Crystal; Space group; Method; Result
orthorhombic AgNaRbSeCl; Cmc21, No. 36; optB86b-vdW; net spin moment 0.00 μ_B/atom
Cd4Al6O13; I-43m; DFT-r2SCAN; "modulus of rigidity (G) 36 GPa; E-modulus 98 GPa"